Computed values

At the HSEsol level, YInSe2 (space group Amm2) shows a V/N of 23.3 A^3/atom.